Calculated properties

| compound | space group | system | method | remark | result |
|---|---|---|---|---|---|
| CuAgPb₂N₂O₂ | Pm, No. 6 | - | TASK | - | electronic density of states near the Fermi level (within about 0.2 eV) 0.188 states/eV per atom |
| Y₂SbSe | P4/mmm, No. 123 | - | MACE-MPA-0 (machine-learned potential) | - | c44 24.74 GPa; polycrystalline Poisson's ratio ν (Hill average) 0.248; aggregate compressional wave velocity VP 4.392 km/s; transverse wave speed cT in a polycrystalline solid 2.544 km/s; θD from the mean sound velocity 279.4 K |
| GaGeP | P3m1, No. 156 | +3% shear strain between [0001] and [11-20] | DFT-PBEsol | - | calculated smallest direct gap 0.739 eV |
| RbLaIn₂Br₆ | R3, No. 146 | - | DFT-HSE06 | - | calculated band gap 3.97 eV |
| Sr₄Au₂N | I4/mmm, No. 139 | - | optB88-vdW | doubtful: it includes the strain energy of another functional's geometry | formation enthalpy -0.78 eV/atom |
| VSb₄ | C2/c, No. 15 | - | DFT-r2SCAN | doubtful: it relaxed to a cell whose proportions differ from the given one's by over 8% | volume per atom 28.9 Å³ per atom |
| GeInF₅ | C2/c, No. 15 | - | vdW-DF3-opt1 | doubtful: it includes the strain energy of another functional's geometry | formation enthalpy -2.38 eV/atom |
| NaTiFeBiO₆ | R3, No. 146 | - | SevenNet-0 (machine-learned potential) | - | volume per atom 12.2 Å³ per atom |
| MgLaCu₂P₂ | P3̄m1, No. 164 | - | DFT-r2SCAN | - | electronic density of states near the Fermi level (within about 0.2 eV) 0.266 states/eV per atom; shear modulus (VRH average) 39.47 GPa; polycrystalline Young's modulus (Hill) 103.6 GPa; c11 208.0 GPa; c12 65.74 GPa; c13 54.12 GPa |
| Y₂AuGe | Amm2, No. 38 | - | DFT-r2SCAN | without LO-TO splitting | ω_max(Γ) 180 1/cm |
| Ag10InSn | C2/m | -1.5% biaxial strain in the (001) plane | DFT-PBEsol | - | lowest zone-center optical phonon frequency (negative if imaginary) 66.00 1/cm |
| La₄O₄TeS | Cmmm, No. 65 | - | PET-OMAD-S (machine-learned potential) | - | transverse wave speed cT in a polycrystalline solid 2.221 km/s; θD from the mean sound velocity 270.2 K |
| Cs₂SeSO₅ | P1, No. 1 | - | DFT-r2SCAN | without LO-TO splitting | ω_max(Γ) 1108 1/cm |
| TiZn | P4/mmm, No. 123 | - | WC | - | calculated band gap 0.00 eV |
| ZnCdAl2As2O2 | P21 | - | DFT-HSE06 | - | calculated band gap 1.24 eV |
| In₂Ga₂AlP₅ | Imm2, No. 44 | - | PET-OMat-S (machine-learned potential) | - | bulk modulus B 70 GPa |